Calculated properties

Calculations on the reaction Mo(CO)6 → Mo(CO)5* + CO on chlorinated monoclinic HfO2(-111), with 2.3 terminal Cl and 6.9 bridging Cl per nm² (1.31 nm² cell) with HSE06-D3(BJ)//r2SCAN+rVV10 (remark: r2SCAN+rVV10 missed its lab check on barriers; includes the strain of a crowded layer) yield a transition-state energy relative to the adsorbed state of 1.42 eV and a ΔE‡ relative to the separated reactants of 0.80 eV. Calculations on (1,3-cyclohexadiene)(methylcyclopentadienyl)iridium adsorbed on methylated amorphous SiO2 with 2.8 Si-CH3/nm² and 1.4 OH/nm² (model of SiOCH) (1.45 nm² of surface per supercell) with ωB97M-V//r2SCAN+rVV10 (remark: not checked against measurements; one patch of a glass that a learned potential made; the slab may have a lower form) yield a ΔE_ads for the molecularly adsorbed state (negative = stable) of -0.88 eV.